Computed values

| Compound | Space group | Functional | Result | measured |
|---|---|---|---|---|
| Ba16PO15 | Im-3m | r2SCAN0 | crystallographic density D$_x$ 5.85 g/cm³; formation energy with respect to competing phases 90 meV atom⁻¹ | - |
| iron monoxide | I4/mmm | r2SCAN+U | crystallographic density D$_x$ 5.75 g/cm³; formation energy with respect to competing phases 28 meV atom⁻¹ | FeO (wüstite, NaCl type, Fm-3m): density 5.7 g/cm³ (iron-deficient Fe1-xO) |
| Cs$_4$CuK$_2$O$_8$Si$_2$ | P4$_2$/mnm | DFT (r2SCAN) | crystallographic density D$_x$ 4.26 g/cm³; formation energy with respect to competing phases -8 meV atom⁻¹; cohesion energy 4.54 eV atom⁻¹ | - |
| B$_2$Ir$_2$Nd | Fddd | DFT (r2SCAN) | crystallographic density D$_x$ 12.17 g/cm³; formation energy with respect to competing phases -61 meV atom⁻¹; density of states at the Fermi level 0.40 per eV per atom | - |